According to r²SCAN, Ti5VNiPd (Pmm2) (+1.5% biaxial strain in the (100) plane) has a lowest optical phonon at the zone centre (negative if imaginary) of 139.8 cm⁻¹. According to PET-OMat-S (machine-learned potential), Ti<sub>3</sub>CuN (P6<sub>3</sub>/mmc, hexagonal) has a volume of 13.5 Å³/atom. At the PBEsol level, Zn<sub>3</sub>CdSSe<sub>2</sub>Te (Cm, monoclinic) shows a bulk modulus of 59 GPa. According to r²SCAN, TlScF6 (R-3) (at 5 GPa) has a lowest optical phonon at the zone centre (negative if imaginary) of 69.96 cm⁻¹. At the HSE06 level, Na<sub>2</sub>HgSiS<sub>4</sub> (I-42m, tetragonal) (-1.5% axial strain in the [110] direction) shows a lowest optical phonon at the zone centre (negative if imaginary) of 47.42 cm⁻¹. According to N12, CsRb2Br3 (P-3m1) has an electron effective mass of 0.39 m_e. According to HSE06, GaB<sub>2</sub>P<sub>2</sub>Sb (P3m1, trigonal) (at p = 5 GPa) has a calculated smallest direct gap of 1.295 eV. At the MACE-MPA-0 (machine-learned potential) level, Al<sub>3</sub>BNP<sub>3</sub> (Cm, monoclinic) (at p = 4 GPa) shows a lowest optical phonon at the zone centre (negative if imaginary) of 102.1 cm⁻¹.